Calculations on orthorhombic HfSbTe (Immm) with r2SCAN meta-GGA yield a cell parameter a of 3.904 Å, a unit-cell parameter b of 5.778 Å, a c of 13.53 Å, a density ρ of 9.310 g/cm^3, an average nearest-neighbor distance of 2.895 Å and a smallest interatomic separation of 2.817 Å.
With DFT (PBEsol), we obtain for tetragonal MnFeAl (P4/nmm) a cell parameter a of 2.804 Å, a c of 8.715 Å, a density ρ of 6.679 g/cm^3, an average nearest-neighbor distance of 2.393 Å and an average bond length from Fe to its 8 closest atoms of 2.427 Å.